Simulation summary

Ir<sub>3</sub>Ga (No. 194), (0001) surface plane by r²SCAN -> workfunction 4.96 eV
Li<sub>4</sub>Ba<sub>2</sub>SrBi<sub>4</sub> (No. 71), (011) surface plane by r²SCAN+rVV10 -> workfunction 3.40 eV
Pt<sub>4</sub>Be (No. 87), (210) surface plane by r²SCAN -> workfunction 5.52 eV
corundum-type V2O3 (R-3c), (0001) surface by r²SCAN -> workfunction 3.39 eV; vs experiment: V2O3 (R-3c): work function = 4.9 eV (photoemission spectroscopy)
LiNi<sub>5</sub>Sn<sub>3</sub> (No. 63), (312) surface plane, no spin by r²SCAN -> workfunction 3.82 eV
ScNiAl (No. 62), (210) surface plane, no spin by r²SCAN -> workfunction 3.90 eV
NiPdSb<sub>2</sub> (No. 164), (10-12) surface plane, no spin by r²SCAN+rVV10 -> workfunction 4.85 eV
V<sub>3</sub>Be<sub>2</sub>Si (No. 63), (112) surface plane by r²SCAN -> workfunction 4.38 eV
Pt2In3 (P-3m1), (11-20) surface by r²SCAN -> workfunction 4.50 eV
RhCuAl<sub>2</sub> (No. 225), (211) surface plane by r²SCAN+rVV10 -> workfunction 4.55 eV
ErCl2 (F-43m), (110) surface by r²SCAN+D4 -> workfunction 2.72 eV
TaNb<sub>2</sub>O<sub>6</sub> (No. 113), (101) surface plane by r²SCAN -> workfunction 4.55 eV
HfTi<sub>2</sub>N<sub>3</sub> (No. 15), (13-3) surface plane by r²SCAN -> workfunction 2.47 eV
ZnTi<sub>3</sub>N<sub>2</sub> (No. 194), (10-10) surface plane by r²SCAN -> workfunction 3.34 eV
LaPd<sub>4</sub>Al (No. 123), (112) surface plane by r²SCAN -> workfunction 3.72 eV
Mn<sub>2</sub>Rh<sub>3</sub>Sb (No. 164), (10-12) surface plane by r²SCAN -> workfunction 4.17 eV
Sc<sub>5</sub>Pd<sub>4</sub>Pt<sub>5</sub>ZnSn<sub>4</sub> (No. 44), (010) surface plane by r²SCAN -> workfunction 3.99 eV
L12 HfPt<sub>3</sub> (No. 221), (221) surface plane by r²SCAN -> workfunction 4.62 eV
BaTaO<sub>3</sub> (No. 221), (111) surface plane by r²SCAN -> workfunction 2.44 eV
AgCdZnTe<sub>3</sub> (No. 164), (0001) surface plane by r²SCAN+rVV10 -> workfunction 6.21 eV
YHf<sub>2</sub>ZrN<sub>4</sub> (No. 166), (01-18) surface plane by PBEsol -> workfunction 2.12 eV
NiCoTe<sub>2</sub> (No. 164), (01-12) surface plane by r²SCAN -> workfunction 4.83 eV
Hf2TiSi2 (P4/mbm), (111) surface by r²SCAN -> workfunction 4.22 eV
Mg<sub>4</sub>Bi<sub>3</sub> (No. 164), (0001) surface plane by r²SCAN+rVV10 -> workfunction 5.27 eV
PaTa (No. 129), (102) surface plane by r²SCAN -> workfunction 3.86 eV
TiPd<sub>3</sub>Cu<sub>2</sub> (No. 164), (01-12) surface plane by r²SCAN -> workfunction 4.53 eV
Mo3Ge2Si4 (Immm), (001) surface by r²SCAN -> workfunction 4.51 eV
TaNbInC (No. 194), (0001) surface plane by r²SCAN -> workfunction 3.96 eV
Hf<sub>2</sub>PtN (No. 63), (130) surface plane by r²SCAN -> workfunction 3.81 eV
ZrIrPt2 (P4/mmm), (212) surface by PBEsol -> workfunction 4.57 eV
PtAlO<sub>4</sub> (No. 65), (010) surface plane by r²SCAN -> workfunction 7.26 eV
LiZnTi<sub>4</sub>O<sub>8</sub> (No. 216), (310) surface plane by r²SCAN -> workfunction 3.11 eV